Calculated properties

Al1 In1 Mg1 (Imma) / r²SCAN / Drude plasma energy (mean over directions): 7.658 eV / resistivity times mean free path, ρλ (mean over directions): 10.06 10⁻¹⁶ Ω m²